First-principles data

r2SCAN meta-GGA run on Hf₃Cu₄Si₂ (P6̄2m, no. 189) finished: plasma energy ħω_p = 2.5 eV, rms Fermi velocity = 0.31 ×10⁶ m/s, logarithmic moment ω_ln of the Eliashberg function = 17 meV, root-mean-square phonon energy ħω_2 weighted by electron–phonon coupling = 22 meV, λ⟨ω²⟩ = 130 meV², λ-weighted median phonon energy = 17 meV
r2SCAN meta-GGA run on ThOs2Si2 (I4/mmm) finished: plasma energy ħω_p = 4.3 eV, rms Fermi velocity = 0.51 ×10⁶ m/s, sum of the spin-up and spin-down DOS at the Fermi energy = 0.48 per eV per atom, λ_e-ph = 0.34, transport EPC parameter = 0.36, phonon energy at which the cumulative transport electron-phonon coupling reaches half its total = 12 meV